DFT results

Cd2SiTe4 (I-4, #82) | HSE06+D3 | mean atomic volume 30.6 Å³/atom
AgZnInSe3 (Cm, #8) | r2SCAN+rVV10 | mean atomic volume 25.8 Å³/atom